Sc$_3$Ir (Pm$\bar{3}$m, no. 221) was studied in DFT-PBE, where its formation enthalpy equals -0.38 eV/atom.

TbMgPt (P$\bar{6}$2m, no. 189) was studied in DFT (r2SCAN), where its formation enthalpy equals -1.03 eV/atom.

Experiment gives SrWO4 (I41/a) a formation enthalpy of -1639.7 kJ/mol, or -2.8324 eV/atom (tetragonal, 298 K). Within r2SCAN+rVV10, scheelite SrWO$_4$ (I4$_1$/a, no. 88) is found to have a formation enthalpy of -2.92 eV/atom.

Fe$_5$S$_{12}$ (C2/m, no. 12) was studied in r2SCAN+rVV10, where its formation enthalpy equals -0.43 eV/atom.

Within optB86b-vdW, InSnF$_3$ (Pnma, no. 62) is found to have a formation enthalpy of -2.04 eV/atom.

Within r2SCAN+rVV10, Th$_2$TlC$_2$Te$_2$ (P2$_1$/c, no. 14) is found to have a formation enthalpy of -0.83 eV/atom.

Within DFT-PBEsol, YAuSi (P6$_3$mc, no. 186) is found to have a formation enthalpy of -0.91 eV/atom.

BaRh$_2$Sb$_2$ (I4/mmm, no. 139) was studied in r2SCAN+rVV10, where its formation enthalpy equals -0.77 eV/atom.

In the lab, LaNi4Cu (P6/mmm) shows a formation enthalpy of -143.1 kJ/mol (298 K). Within DFT (r2SCAN), LaNi$_4$Cu (P$\bar{6}$m2, no. 187) is found to have a formation enthalpy of -0.22 eV/atom.

Cu$_3$Zn$_4$S$_6$ (P3m1, no. 156) was studied in DFT (r2SCAN), where its formation enthalpy equals -0.69 eV/atom.

Within DFT-PBEsol, Cs$_3$Cd$_2$Cl$_2$F$_5$ (I4/mmm, no. 139) is found to have a formation enthalpy of -2.25 eV/atom.

YbPtZn (Pnma, no. 62) was studied in DFT (r2SCAN), where its formation enthalpy equals -0.98 eV/atom.